Computed values

PBEsol run on YIn6 (#125) finished: N(E) within ~0.4 eV of EF = 0.276 states/eV per atom, Hill shear modulus = 20.52 GPa, E_VRH = 54.69 GPa, elastic stiffness c11 = 73.51 GPa, elastic stiffness c12 = 44.69 GPa, elastic stiffness c13 = 35.14 GPa
r2SCAN+D3(BJ) run on epsilon-InSe (#187), Cd_In center (site 2 of 2), 1 out of 16 (remark: doubtful: the moment doesn't fit the electron count, so bands are partly filled on this k-mesh) finished: total spin moment per cell = 0.556 Bohr magnetons, highest spin moment of any atom = 0.039 Bohr magnetons
r2SCAN run on Li6P2Te7Se (#6) finished: theoretical band gap = 1.12 eV
PET-MAD-S 1.6 (machine-learned potential) run on Mg2Y6C (C2/m) (remark: doubtful) finished: lowest q = 0 optical phonon frequency ν_opt (minus sign if imaginary) = 47.99 cm^-1
PBEsol run on K2PtCl6-type K2SiH6, O_H center, 1 out of 24 (remark: doubtful) finished: total spin moment per cell = 0.396 Bohr magnetons, highest spin moment of any atom = 0.025 Bohr magnetons
MGGAC run on Cu2VS4 (P-42m), sheet, 1 layer finished: N(E) within ~0.2 eV of EF = 0.984 states/eV per atom
HSE12 run on Zr2Ru3PdSi3 (#38) finished: N(E) within ~0.2 eV of EF = 0.417 states/eV per atom
DSH run on Ca2MgS3 (#71) finished: median optical transition energy = 8.432 eV
HSE06 run on Pt9Zn2In (P4/mmm), neutral Zn vacancy, 24-atom cell, from the pure elements (remark: doubtful: it includes the strain energy of another functional's geometry) finished: E_f = 2.66 eV
r2SCAN run on BaPdZnAl (#160), (11-20)-oriented surface, 10.9 Å thick film finished: theoretical band gap = 0.00 eV
WC run on Cs4RuO4 (I4/m), (100) surface, 17.0 Å film (remark: not the ground state) finished: highest spin moment of any atom = 1.265 Bohr magnetons
PBEsol run on PtAu3In2 (#12), (100)-oriented surface, 6.3 Å thick film finished: surface energy = 0.98 J m-2